crystal  case  theory  remark  log10 of the net turnover frequency in s⁻¹ at 150 °C, neglecting competing reactions  log10 of the net turnover frequency in s⁻¹ at 250 °C, neglecting competing reactions  log10 of the net turnover frequency in s⁻¹ at 350 °C, neglecting competing reactions
amorphous Al2O3 surface with an OH density of 7.2 nm⁻²  reaction [C2H5O]* + Ru(tmm)(CO)3 → [C2H5O]Ru(tmm)(CO)2* + CO (Ru(tmm)(CO)3 = tricarbonyl(trimethylenemethane)ruthenium) at a full inhibitor layer of ethanol (bound by EtOH + OH* → C2H5O* + H2O; 5.4 per nm²), less one molecule per cell,, 1.11 nm² slab cell, gas phase at 10 Pa  transition-state theory on ωB97M-V//r²SCAN+rVV10  not checked against measurements; a spectator ligand has slipped on or left its metal; from a constrained structure, not a true saddle; one patch of a glass that a learned potential made; the separated products may be too high; the slab has a lower form; the true top may be higher; with estimated vibrations  -19.0  -15.7  -13.4